First-principles data

1. WMo3Mg4N8 (space group Imm2), -2% biaxial strain parallel to (001): DFT-r2SCAN longest N bond length in the first coordination shell 2.144 Å, ε⊥ (normal to the (001) plane) 0.940 %